First-principles data

HSE06 hybrid DFT gives a 2D slab of AuScSSe [P3m1, No. 156] (2 ML) (remark: doubtful) an EA of 5.13 eV.